* BN (Fmm2): GFN1-xTB (tight binding) ΔE relative to P63/mmc 0.46 meV/atom